Computed values

We ran DFT (r2SCAN) on the 12 O atoms (those within 4 Å of the defect) at an O vacancy (charge +2; the missing O was bonded to 1 In, 1 Ga and 1 Zn; nearest metals In at 2.6 Å, Zn at 2.9 Å and Zn at 3.4 Å) in InGaZnO4 (amorphous, low density, 5.24 g/cm³) (remark: not checked against measurements; a learned potential made the glass; includes a lasting rearrangement of the glass; without the cell's charged background, about 0.2 eV higher per unit of positive charge) and found that its site-averaged initial-state O 1s CLBE shift relative to the same sites without the defect is 0.25 eV.